Within rev-vdW-DF2, the reaction O2* → 2 O* on Ir(111) precovered with 9.7 O per nm² (1.03 nm² cell) (remark: the barrier may be too high, as the path starts above the reactants' lowest state; the layer rearranges into a higher form than its reference, and a lower one may exist; the search may have missed a lower arrangement of the layer) is found to have a breaking O–O bond length in the transition state of 1.70 Å, a ν_imag of the transition state (magnitude, slab frozen) of 396 cm⁻¹, a Q_ads^TS (Bader, net) of -0.87 e and a ΔE_ZPE‡ for the forward reaction of -0.03 eV.

the dissociation of adsorbed O₂ into 2 O adatoms on Rh(111) with CH₂CHCH₂ preadsorbed at 2.0 nm⁻² (1.01 nm² cell) was studied in rev-vdW-DF2, where its breaking O–O bond length in the transition state equals 1.63 Å, its ν_imag of the transition state (magnitude, slab frozen) equals 390 cm⁻¹, its Q_ads^TS (Bader, net) equals -0.93 e and its ΔE_ZPE‡ for the forward reaction equals -0.03 eV.